DFT results

[r2SCAN molecular dynamics] HfO2(-111) (monoclinic), bare then modified, O ⟶ 2 Cl at 3.1 nm⁻², recoil ejection of Hf from the surface, kick along the outward normal to the Hf atom, which has 5 Hf-O and 1 Hf-Cl bonds to the surface and lies 2.63 Å below the highest atom, 1.31 nm² cell at 0 K, one trajectory after a recoil of 22.56 eV, the departing fragment being the kicked atoms with any ligands that hung on them, less any that have broken away (remark: may be off, as the trajectory didn't conserve energy well): departing fragment's kinetic energy normal to the surface at 10.41 fs = 20.64 eV, departing fragment's kinetic energy normal to the surface at 22.27 fs = 17.08 eV, departing fragment's kinetic energy normal to the surface at 35.43 fs = 13.46 eV, departing fragment's kinetic energy normal to the surface at 47.62 fs = 10.56 eV, departing fragment's kinetic energy normal to the surface at 64.22 fs = 7.11 eV, departing fragment's kinetic energy normal to the surface at 85.56 fs = 4.20 eV